Calculated properties

r²SCAN+rVV10//rev-vdW-DF2 run on elementary step Ir(CH₂CHCH₂)₃* → Ir(CH₂CHCH₂)₂(CH₂CCH₂)* + H* on CH₂CHCH₂-covered Ir(111) with 3.1 preadsorbed CH₂CHCH₂ per nm², slab cell with a surface area of 1.61 nm² (remark: the same calculation in rev-vdW-DF2 missed its lab check on clean surfaces' barriers; it binds differently on the clean surface) finished: transition-state destabilisation relative to the clean surface, both energies referenced to the gas (positive = less stable) = 0.82 eV
r²SCAN+rVV10 on r²SCAN geometries run on Rh [Fm3̄m], decohesion at a (111) layer of calcium atoms substituting for rhodium, Ca areal density 4.0 nm⁻², i.e. 1 per 4 in-plane primitive cells, uncharged cell, interlayer spacing 2.19 Å at the cut (remark: not checked against measurements; r2SCAN probably overstates the clean faces' magnetism) finished: ideal work of separation to form two relaxed surfaces = 4.06 J/m²
DFT (r2SCAN) run on Co [Fm3̄m], Ti_Co + N_i defect complex, supercell with 108 lattice sites (remark: not checked against measurements; r2SCAN overstates cobalt's moment; only an order of magnitude, with no vibrational entropy) finished: equilibrium log₁₀[c_pair/(c_1 c_2)] in dilute solution at 100 °C (c_1 and c_2 for unpaired atoms, all concentrations per host atom) = 11.9, equilibrium log₁₀[c_pair/(c_1 c_2)] in dilute solution at 400 °C (c_1 and c_2 for unpaired atoms, all concentrations per host atom) = 6.9
harmonic transition-state theory on rev-vdW-DF2 run on SiF₂CH₃(ads) → CH₃(ads) + SiF₂(ads) on NiSi(010) (Ni–Si termination, axis order b < a < c) (remark: this method missed its lab check on barriers) finished: log10(k_f/s⁻¹) at 200 °C = 3.2, log10(k_f/s⁻¹) at 300 °C = 4.7, log10(k_f/s⁻¹) at 400 °C = 5.8, log10(k_rev/s⁻¹) at 300 °C, per site at unit coverages = 2.0
PBEsol ΔSCF on r²SCAN+rVV10 geometries run on hydroxylated monoclinic ZrO2(-111), with 4.5 bridging OH per nm², surface Zr atom (bonded to 6 O and H, and to C of the adsorbate; 1.3 Å below the adsorbate-free surface's top heavy atom) beside intact adsorbed InMe3, coverage 0.75 per nm² (remark: its lab check passed, but had no case like this; its calibration, in a metal, may not carry over; a bond of the surface opens; less sure for a transition metal in a compound) finished: Zr 3d5/2 core ionization energy (relative to the vacuum level of the surface with no adsorbate, calibrated using one experimental peak) = 186.06 eV
r²SCAN on r²SCAN+rVV10 geometries run on vacuum-separated HfO₂ (101) slab containing 8 cation planes and constructed from the non-centrosymmetric orthorhombic structure (space group Pca2_1), polar axis ∥ c, double-sided H₂O adsorption at 4 per 36 Å² per face (remark: not checked against measurements; it may have no barrier to the lower form; some molecules are loosely bound and turn easily; sensitive to the arrangement of H; only metastable) finished: ΔE_vac (P+ surface minus P− surface) = -1.37 eV
RPBE run on grain-boundary diffusion of O in the Σ9 (114)[11̄0] symmetric tilt boundary of bcc W (remark: the same calculation in r2SCAN missed its lab check) finished: segregation energy, E_seg, with respect to the most stable bulk site in W (negative for attraction) = -2.84 eV
transition-state theory on r²SCAN+rVV10 with PBEsol's prefactor run on isolated Mg atom adsorbed at the B-type ledge of Pt(111) (triangular microfacet geometry) (remark: this method missed its lab check on barriers; the slab's magnetism may be an artefact; the prefactor is assumed, and may be tenfold off) finished: interlayer mass-transport rate per path, exchange mechanism, downward, at 25 °C = 0.55 s⁻¹, interlayer mass-transport rate per path, exchange mechanism, downward, at 100 °C = 200 s⁻¹, interlayer mass-transport rate per path, exchange mechanism, downward, at 250 °C = 170000 s⁻¹, interlayer mass-transport rate per path, exchange mechanism, downward, at 400 °C = 7.1e+06 s⁻¹
HSE06 on r²SCAN+rVV10 geometries run on lutetium substituted on the hafnium site at the 180° domain wall on (010) in ferroelectric Pca2_1 Hf₀.₅Zr₀.₅O₂, Pbca-like wall with tetragonal mode reversed and polar layers in registry, layered cation order along c, q = -1, defect at (0, 0, 0) in the nonpolar parent cell, one defect per 53 Å² of wall (remark: not checked against measurements; uncorrected for its images' field, which can attract the wall) finished: domain-wall binding energy of the defect (positive = bound) = 0.041 eV, magnitude of ΔE between the domains on either side of the wall = 0.000 eV
rev-vdW-DF2//r²SCAN+rVV10 run on α-cristobalite SiO₂(101) with a single-silanol density of 4.9 nm⁻², reaction B-O-H* + SiH3(NiPr2) → B-O-SiH3* + HNiPr2 (next cycle's ligand exchange; following O-H* + BCl3 → O-BCl2* + HCl and then O-BCl2* + H2O → O-BCl(OH)* + HCl and then O-BCl(OH)* + H2O → O-B(OH)2* + HCl; the grafted B is bonded to one O of the surface), A_cell = 1.63 nm² (remark: not checked against measurements) finished: adsorption energy prior to reaction (negative values indicate binding) = -0.71 eV, reaction energy with reactants and products at infinite separation = -0.52 eV, energy of the adsorbed products relative to the separated reactants, prior to desorption = -0.86 eV, desorption energy of the gaseous byproduct = 0.35 eV
r²SCAN+rVV10 run on hydroxylated α-Al2O3(0001), with 15.3 bridging OH per nm², band of the O-H stretch of hydrogen-bonded OH bonded to two Al (one mode per cell) at the reacting site before the step O-H* + Si(nPr)Cl3 → O-Si(nPr)Cl2* + HCl, 1.4 nm² cell finished: average length of the bonds undergoing the stretching vibration = 0.973 Å, longitudinal Cartesian force constant between the bonded atoms = 43.7 eV/Å², d_HB(H···O) = 2.08 Å
r²SCAN + one-dimensional multiphonon theory with HSE06 coupling run on 3C-SiC, magnesium on the silicon site, spin magnetic moments of 1 and 0 μB in charge states -1 and -2, respectively (remark: from an extrapolated curve; other routes probably dominate; such values missed their lab check badly, and real capture can be far faster) finished: direct nonradiative multiphonon hole capture cross section at T = 300 K, initial charge state -2 = 4.2e-15 cm²
r²SCAN-D4//ωB97X-D3(BJ) run on gaseous Hf(NMe2)3(OAc), name: (acetato)tris(dimethylamido)hafnium (remark: not checked against measurements; the ion is at best metastable) finished: AEA = -0.06 eV, vertical photodetachment energy of the anion = 1.40 eV
ωB97X-D3(BJ) run on gas-phase formation of SiH(CH₃)₃ and GeH₃Cl from SiCl(CH₃)₃ and GeH₄ via ligand exchange finished: distance between the newly bonded Si and H atoms in the first product = 1.49 Å, Si-H Mayer BO (bond formed, product 1) = 0.94, first product's Hirshfeld charge on silicon = 0.36 e, d(Ge–Cl) of the new bond in the second product = 2.15 Å, Mayer bond order between the newly bonded Ge and Cl atoms in the second product = 1.01, q_Hirshfeld(Ge) in product 2 = 0.33 e
HSE06 + one-dimensional multiphonon theory run on rutile SnO₂, silver on the tin site, spin magnetic moments of 1 and 2 μB in charge states 0 and -1, respectively (remark: from an extrapolated curve; other routes probably dominate; such values missed their lab check badly, and real capture can be far faster) finished: direct nonradiative multiphonon hole capture cross section at T = 300 K, initial charge state -1 = 1.2e-19 cm², direct nonradiative multiphonon hole capture cross section at T = 150 K, initial charge state -1 = 1.5e-19 cm², direct nonradiative multiphonon hole capture cross section at T = 450 K, initial charge state -1 = 1.4e-19 cm², hole trapping coefficient at 300 K via direct multiphonon emission, trap charge state -1 prior to capture = 1.2e-12 cm³/s, thermal activation energy of σ_p near 300 K, hole capture by the defect in charge state -1 = 0.00 eV
HSE06 on r²SCAN geometries run on amorphous phase of In-Ga-Zn-O with 3:1:1 cation stoichiometry, In atom (bonded to 5 O; to 6 O without the defect; 3.34 Å from the defect) at interstitial H (charge +1; as a hydroxyl; nearest metals In at 2.6 Å, In at 2.6 Å, In at 2.6 Å, Ga at 2.7 Å and In at 2.8 Å) (remark: such values missed their lab check, which had only other elements; a learned potential made the glass; includes a lasting rearrangement of the glass) finished: C_Q (e²qQ/h) of ¹¹⁵In = -342 MHz
RPBE on r²SCAN+rVV10 geometries run on shorted FeCAP made of (001)-oriented Pca21 Hf₀.₅Zr₀.₅O₂ and (111)-oriented, titanium-terminated TiN electrodes, 8 cation planes thick, ordered alloy, rock-salt TiN strained to fit the film, abrupt single-domain model, polarization counted from cubic fluorite, polarized from bottom to top, with one added O atom between cation planes 1 and 2 from the bottom, one per 79 Å², neutral cell (remark: not checked against measurements; the film became distorted at an interface) finished: formation energy of the added O, relative to O₂ at 0 K, uncorrected = -1.95 eV
binary-encounter-Bethe (BEB) theory on G0W0 levels//ωB97X-D3(BJ) run on gaseous InH2I, name: dihydridoiodoindium (remark: this method missed its lab check) finished: maximum total EI cross section = 10.9 Å²
r²SCAN+rVV10 run on Ru(0001) + 1/4 ML O (hcp hollows, 2×2), band of the symmetric Ru-N stretch of N bonded to two C and two Ru (mixed with the motion of the slab's own bonds; skeletal bend at N bonded to two C and two Ru; one mode per cell) at the reacting site after the step Ti(NMe2)4 → Ti(NMe2)3* + NMe2*, 1.0 nm² per periodic cell (remark: such values missed their lab check in r2SCAN+rVV10; the product may have lower forms) finished: harmonic vibrational wavenumber ν̃ = 328 cm⁻¹, harmonic frequency with H replaced by D = 304 cm⁻¹
DFT (r2SCAN) run on h-BN [P6₃/mmc], silicon on the boron site neighboring a nitrogen antisite on the boron site, defect charge +1, lattice constants taken from experiment (remark: such values missed their lab check, which had only other elements) finished: ΔE_B(B 1s) w.r.t. perfect bulk (initial-state approx., 1 atom, 3.8 Å from defect center) = 0.97 eV, ΔE_B(B 1s) w.r.t. perfect bulk (initial-state approx., 1 atom, 3.9 Å from defect center) = 1.66 eV
RPBE run on single H atom adsorbed on Al(100) (remark: the same calculation in r2SCAN+rVV10 missed its lab check on barriers) finished: E_a for hopping along the fast-diffusion direction = 0.202 eV
ωB97X-D3(BJ) run on the gas-phase abstraction Ga(C2H5)3 + Cl → Ga(C2H4)(C2H5)2 + HCl finished: first reactant's reacting C–H bond length = 1.10 Å, Mayer bond order (MBO) of the reactive C–H bond in the first reactant = 0.97, Ga partial charge in the first reactant (Hirshfeld scheme) = 0.50 e, q_Hirshfeld(C) at the reaction site in the first reactant = -0.13 e
DFT (r2SCAN) run on diamond cubic Si [Fd-3m], B on Si's site next to interstitial Co, charge 0, C3v symmetry, local vibrational mode: the 2nd highest of 2, 2-fold degenerate (remark: less sure, as it changed much in a smaller cell) finished: ω_harm = 525 cm⁻¹
optB88-vdW//rev-vdW-DF2 run on Co(acac)3 adsorbed on Co/Si-terminated CoSi(100) precovered with 1.3 acac per nm², 1.56 nm² cell, acac: acetylacetonate (remark: the same calculation in rev-vdW-DF2 missed its lab check on clean surfaces) finished: surface binding energy of the adsorbate, E_b (negative if bound) = -1.20 eV
RPBE//rev-vdW-DF2 run on surface step SiH₃CH₃* → CH₃* + SiH₃* on Si-terminated tetragonal WSi₂(112) with a preadsorbed W coverage of 18.5 nm⁻², slab cell with a surface area of 1.24 nm² (remark: not checked against measurements; an adsorbed state may be short-lived; it may split as it lands; the layer is metastable) finished: ΔE_rxn (species adsorbed separately) = -0.71 eV
DFT (r2SCAN) run on amorphous In-Ga oxide (In:Ga = 1:2), O atom (bonded to 2 In and 1 Ga; 3.41 Å from the defect) at an O vacancy holding one H (charge +1; as H on metal; the missing O was bonded to 2 Ga; nearest metals Ga at 1.8 Å, Ga at 2.0 Å, Ga at 2.7 Å, In at 3.3 Å and In at 3.6 Å) (remark: such values missed their lab check; a learned potential made the glass) finished: ¹⁷O quadrupolar coupling constant C_Q = 5.46 MHz, quadrupolar asymmetry parameter η_Q = 0.39
HSE06 on r²SCAN geometries run on non-crystalline In-Ga oxide of metal composition In:Ga = 2:1, O atom (bonded to 2 In and 2 Ga; 3.18 Å from the defect) at interstitial H (charge +1; as a hydroxyl; nearest metals Ga at 2.4 Å, Ga at 2.4 Å, Ga at 2.4 Å, In at 2.8 Å and In at 2.9 Å) (remark: such values missed their lab check; a learned potential made the glass) finished: ¹⁷O quadrupolar coupling constant C_Q = 1.54 MHz
LAK on r²SCAN geometries run on GaP (F-43m) at a substitutional Ge doping level of 7.7×10²⁰ cm⁻³ (Ga-site dopant fraction x = 3.12%), neutral dopants on a regular lattice, r2SCAN cell of the dopant-free crystal, SOC off (remark: not checked against measurements; its carriers are neither clearly free nor bound) finished: shift of the valence band maximum on doping, referenced to the host atomic cores = -0.034 eV, spectral weight P_Km(k) of the valence band edge state = 100 %, percentage contribution of germanium to the valence band maximum (VBM) = 0.5 %, difference in valence band edge energy between spin channels (minority minus majority) = 0.008 eV
r²SCAN+rVV10 run on rutile TiO₂ with 4 Ti replaced by P, plus 1 Ti vacancy, per 12 formula units, stress-free C2 structure, lowest-energy arrangement identified (remark: not checked against measurements; the rutile cell is partly reconstructed) finished: O character of the VBM = 0.96, normalized projection of the CBM onto Ti atoms = 0.90, normalized projection of the CBM onto O atoms = 0.10
ωB97M-V/C-PCM//B3LYP-D4 run on cleavage of the Al–P bond by HF in water for the AlCl₂(H₂O)-PH₂ cluster model of AlP, extra explicit waters: 3, etchant: 1 M, path: new group binds to the metal first (remark: this method missed its lab check; the metal has fewer neighbors than in many solids, so may react far more easily than its film; the metal may hold too few waters; ωB97M-V's barriers on metals are below measured ones) finished: Gibbs free energy barrier at 25 °C (largest rise from the reactants or any preceding minimum) = 59.8 kJ/mol, per-bond log10 TST rate (rate in s⁻¹) for 1 M etchant at T = 25 °C = 2.3
hybrid DFT (HSE06) run on β-Ga₂O₃ [C2/m], rhenium on the gallium site, charge +3, spin 1/2, on the Ga site with 6 O at a mean 2.00 Å, about Cs symmetry, nucleus: O with 1 Re at 1.88 Å and 2 Ga at 1.92 to 2.13 Å, 1.88 Å from the atom with the most spin, mean of 2 alike finished: principal component of A(¹⁷O) with the smallest absolute value = 8.77 MHz, intermediate-magnitude principal value of the ¹⁷O hyperfine tensor = 14.7 MHz, ¹⁷O A-tensor eigenvalue of largest magnitude = -25.5 MHz, core contribution to the ¹⁷O Fermi contact term = 5.66 MHz
r²SCAN+rVV10 run on shorted metal-ferroelectric-metal structure of Pca2_1 Hf₀.₅Zr₀.₅O₂(001) with Mo(110) as top and bottom electrodes, 8 cation planes thick, ordered alloy, bcc Mo strained to fit the film, abrupt single-domain model, polarization counted from cubic fluorite, polarized from bottom to top, with one added H atom in the top electrode, one per 79 Å², neutral cell, planes counted from the interface that the polarization points away from (remark: not checked against measurements) finished: g(E_F) for cation layer 1 = 0.096 per eV per cation, g(E_F) for cation layer 2 = 0.0056 per eV per cation, g(E_F) for cation layer 3 = 0.00030 per eV per cation, g(E_F) for cation layer 4 = 2.6e-05 per eV per cation, g(E_F) for cation layer 5 = 5.7e-05 per eV per cation, g(E_F) for cation layer 6 = 0.00072 per eV per cation